Simulation summary

Q: What does r2SCAN give for La substituting for Ba in BaAu5 (P6/mmm) (1 in 6)?
A: The average distance from the impurity site to the 18 nearest atoms is 3.531 Å and the relative change in mean atomic volume is -0.936 %.